Computed values

Calculations on the (010) face of Zr3CN2 (space group No. 71) (4.6 Å film) with DFT-PBE yield a near-Fermi-level density of states (DOS, window half-width ≈ 0.2 eV) of 0.476 states/eV per atom.